{"compound": "substitutional Tl on Ge or Si sites at the Ge/Si0.25Ge0.75(001) interface", "system": "1.59×10¹⁴ per cm²", "method": "HSE06", "remark": "the alloy is an ordered stand-in", "E_rel (Si site, Si0.25Ge0.75 interior, main interface site = 0) [eV]": 0.09, "energy difference ΔE for Ge-site substitution in the first Ge atomic layer, measured from the main interface site [eV]": 0.02, "solute energy relative to the main interface site (Ge site, second atomic layer on the Ge side) [eV]": 0.00, "site energy w.r.t. the main interface site (substitutional, bulk-like Ge) [eV]": -0.01}
{"compound": "P in place of Si at the interface of NiSi2(001) on Si(001)", "system": "1.69×10¹⁴ per cm²", "method": "r2SCAN", "remark": "an idealized interface; this method failed its lab check", "site energy w.r.t. the main interface site (substitutional, bulk-like Si) [eV]": 0.30, "ΔE (substituting for Si in Si atomic layer 7, with respect to the main interfacial site) [eV]": 0.25, "E(Si site, 3rd atomic layer of Si) − E(main interface site) [eV]": 0.00, "solute energy relative to the main interface site (Si site, second atomic layer on the Si side) [eV]": 0.12, "energy difference ΔE for Si-site substitution in the first Si atomic layer, measured from the main interface site [eV]": 0.12, "dopant energy on the Si lattice site in the second NiSi2 atomic layer from the interface, relative to the primary interface site [eV]": 0.25}